Calculations on AlFeNa2O4 [P41, tetragonal] with r2SCAN+U, with HSE06's ε∞ yield a maximum longitudinal piezoelectric voltage coefficient of 2.2 mV m/N, a maximum thickness-extensional electromechanical coupling k_t² of 0.0 %, a largest squared coupling factor of the thickness-shear mode of 0.0 % and a maximum energy harvesting figure of merit e31,f²/ε of 0.0 GPa.